DFT (r2SCAN) run on Hf2C [Pnma, #62] finished: mean Bader basin volume (Hf) = 17.3 Å³, mean Bader basin volume (C) = 14.7 Å³
r2SCAN+rVV10 run on PbZnIn2Br6 [R-3] finished: mean Bader basin volume (Pb) = 25.2 Å³, mean Bader basin volume (Zn) = 11.4 Å³, mean Bader basin volume (In) = 33.3 Å³, mean Bader basin volume (Br) = 36.0 Å³
DFT (r2SCAN) run on Na2NiRh2Se6 [C2/m] finished: mean Bader basin volume (Na) = 10.0 Å³, mean Bader basin volume (Ni) = 10.6 Å³, mean Bader basin volume (Rh) = 15.6 Å³, mean Bader basin volume (Se) = 29.1 Å³
DFT (r2SCAN) run on MgTeO4 [Pbcn] finished: mean Bader basin volume (Mg) = 4.9 Å³, mean Bader basin volume (Te) = 8.6 Å³, mean Bader basin volume (O) = 13.7 Å³
DFT (r2SCAN) run on Mg2Mn3ScS8 [C2/m, #12] finished: mean Bader basin volume (Mg) = 6.5 Å³, mean Bader basin volume (Mn) = 10.2 Å³, mean Bader basin volume (Sc) = 9.9 Å³, mean Bader basin volume (S) = 28.2 Å³
DFT (r2SCAN) run on Th3CmO8 [R-3m, #166] finished: mean Bader basin volume (Th) = 17.1 Å³, mean Bader basin volume (Cm) = 15.4 Å³, mean Bader basin volume (O) = 13.2 Å³
DFT (r2SCAN) run on MgFeCoP2 [I-4m2] finished: mean Bader basin volume (Mg) = 5.6 Å³, mean Bader basin volume (Fe) = 11.7 Å³, mean Bader basin volume (Co) = 11.9 Å³, mean Bader basin volume (P) = 16.8 Å³
DFT (r2SCAN) run on Mo5P4 [I4/m, #87] finished: mean Bader basin volume (Mo) = 13.7 Å³, mean Bader basin volume (P) = 18.0 Å³
DFT (r2SCAN) run on FrLi(NH2)2 [P6_222, #180] finished: mean Bader basin volume (Fr) = 39.7 Å³, mean Bader basin volume (Li) = 3.3 Å³, mean Bader basin volume (N) = 19.0 Å³, mean Bader basin volume (H) = 4.9 Å³
r2SCAN+rVV10 run on PbPtH2F8 [C2/m, #12] finished: mean Bader basin volume (Pb) = 22.6 Å³, mean Bader basin volume (Pt) = 12.3 Å³, mean Bader basin volume (H) = 0.8 Å³, mean Bader basin volume (F) = 14.2 Å³
r2SCAN+rVV10 run on In2NbCl6 [P21/c] finished: mean Bader basin volume (In) = 28.6 Å³, mean Bader basin volume (Nb) = 11.9 Å³, mean Bader basin volume (Cl) = 28.3 Å³
DFT (r2SCAN) run on NaSeO2Br [P21/m] finished: mean Bader basin volume (Na) = 9.1 Å³, mean Bader basin volume (Se) = 13.6 Å³, mean Bader basin volume (Br) = 38.5 Å³, mean Bader basin volume (O) = 15.0 Å³